First-principles data

Cs3RbCu2P2 (Pm), ε_biax = -3.6% in the (100) plane | DFT-PBEsol (remark: doubtful) | ε(0) 13.4